formula	space group	system	method	remark	result
TiWRe$_{2}$	Fm$\bar{3}$m	-	DFT (r2SCAN)	-	principal plasma energy ratio ħω_p,mid/ħω_p,max 1; solar-weighted absorptance of a planar surface 39 %; visible light transmission (VLT) at 10 nm film thickness 19 %; LSPR quality factor −ε′/ε″ (λ = 633 nm) 0.07; reflectance (633 nm) 60 %; reflectance contrast between polarisations at 633 nm 0 points
Ge$_{4}$SiO$_{4}$Te$_{2}$S$_{4}$	I$\bar{4}$	-	r²SCANh	-	calculated energy gap 3.19 eV
TiBeSi	Imma	-	DFT (r2SCAN)	-	K$_{0}$ 159 GPa
Th$_{2}$ZrS$_{6}$	P$\bar{6}$2m	-	r²SCAN+rVV10	-	shear modulus 51 GPa; modulus of elasticity in tension 133 GPa
Ag$_{2}$GeTe$_{3}$	Cmc2$_{1}$	temperature: 600, bands: hse06, carriers: holes, doping: 19	perturbation theory (r²SCAN)	-	ε$_{∞}$ used in AMSET 13.6
Ag2WMoO6	Fm-3m	-	DFT (r2SCAN)	-	K$_{0}$ 233 GPa
Cs3NiO3	P21/c	temperature: 300	Boltzmann equation in r²SCAN+U	without scattering by spins	isotropically averaged lattice contribution to the thermal conductivity at 300 K (DFT+U, r2SCAN functional) 0.49 W m⁻¹ K⁻¹; smallest principal value of the lattice thermal conductivity tensor at 300 K from the Boltzmann transport equation with r²SCAN+U 0.44 W m⁻¹ K⁻¹; ratio of maximum to minimum directional lattice thermal conductivity at 300 K from the Boltzmann transport equation with r2SCAN+U 1.34
ZrNbCN	P4/nmm	-	the RPA on formation and cohesion (on r²SCAN's orbitals)	from hcp Zr	RPA energy of formation ΔE$_{f}$ -1.25 eV per atom
CsInWO$_{4}$BrCl	Cmce	-	DFT (r2SCAN)	-	lattice thermal conductivity along the a axis at 300 K from the Boltzmann transport equation with r2SCAN 0.88 W m⁻¹ K⁻¹; lattice thermal conductivity along the b axis at 300 K (BTE, r2SCAN) 0.85 W m⁻¹ K⁻¹; lattice thermal conductivity along [001] at 300 K obtained by solving the BTE with r2SCAN force constants 0.30 W m⁻¹ K⁻¹; Λ$_{50}$ at 300 K (phonon BTE, r2SCAN) 2.1 nm; directionally averaged lattice thermal conductivity κ$_{l}$ at 300 K for a monoisotopic composition (Peierls–Boltzmann equation, r2SCAN) 0.68 W m⁻¹ K⁻¹; 4-phonon to total scattering rate ratio for heat-carrying modes (phonon BTE, r2SCAN, 300 K) 30.7 %
Ti$_{8}$CN$_{7}$	Fm$\bar{3}$m	-	isotropic Eliashberg theory in r²SCAN	-	isotropic Migdal–Eliashberg critical temperature 7.4 K
Cu$_{3}$Ge	P6$_{3}$/mmc	-	r²SCAN, quasi-harmonic to first order	-	mean linear thermal expansion coefficient at 300 K from r2SCAN 18.9 10⁻⁶/K; mode-averaged Grüneisen parameter at 300 K calculated with the r²SCAN functional 2.47; isochoric temperature derivative of pressure at 300 K from r2SCAN 7.93 MPa/K
Mg$_{2}$Ni$_{4}$SnSb	P4/mmm	-	DFT-PBEsol	-	magnetic moment per atom 0.00 μB/atom
ZrMoGe	Cmce	-	PBEsol with the coupling to phonons	-	Sommerfeld constant γ 6.26 mJ/(mol K²)
Rb$_{3}$Au$_{3}$Zn$_{4}$	P$\bar{3}$m1	(0001) facet	DFT (LDA)	-	E$_{surf}$ 0.25 J m⁻²
KMg$_{2}$BiSe	P2$_{1}$/m	(001) facet	r²SCAN+rVV10	may be polar	E$_{surf}$ 0.69 J m⁻²
Cd$_{3}$Ni$_{2}$InO$_{6}$	C2/m	-	DFT (r2SCAN)	-	magnetic moment per atom 0.29 μB/atom
pyrite PtP$_{2}$	-	-	Boltzmann transport at a constant relaxation time (r²SCAN's bands fitted to HSE06's, with spin-orbit coupling)	-	conductivity mass for p-type doping of 10²¹ cm⁻³ at 600 K 0.31 m0; Seebeck coefficient at 600 K and a hole concentration of 10²¹ cm⁻³ in the constant relaxation time approximation 80 μV/K; n-type PF_best/PF_worst at 600 K and the optimal doping for the best axis 1.0; ratio of the maximum p-type power factor along the best axis to the worst-axis power factor at the same carrier concentration and 600 K 1.0; n-type Fermi surface complexity factor N$_{v}$*K* (10²¹ cm⁻³, 600 K) 4.7; Fermi surface complexity factor at a hole concentration of 10²¹ cm⁻³ and 600 K 9.6
CoSbSe	Pca2$_{1}$	-	DFT (r2SCAN)	-	magnetic moment per atom 0.00 μB/atom
Ga$_{4}$Si$_{3}$P$_{4}$N$_{12}$	P$\bar{4}$3n	-	DFT (r2SCAN)	-	magnetic moment per atom 0.00 μB/atom
LiMgGa	Pnma	-	r²SCAN, for the best-conducting or the mean polarisation	-	energy of the lowest-lying plasmon mode for the most conducting or the mean polarization 12.55 eV
MgCdP$_{4}$	F222	-	r²SCAN+rVV10	-	shear modulus 26 GPa; modulus of elasticity in tension 67 GPa
Bi3As5O12	P1	-	r²SCAN, of the electrons alone, at long wavelengths	-	Δn 0.115; real part of the refractive index 2.143
Li$_{5}$PbBi$_{5}$ZnCl$_{24}$	I$\bar{4}$	-	r²SCAN+rVV10	-	theoretical density 4.29 g cm⁻³; formation energy ΔE$_{cp}$ relative to the most competing phases 22 meV/atom; cohesive energy per atom 3.06 eV per atom
Rb$_{4}$Cu$_{2}$HgO$_{4}$	Pmna	-	r²SCAN+U	-	magnetic moment per atom 0.00 μB/atom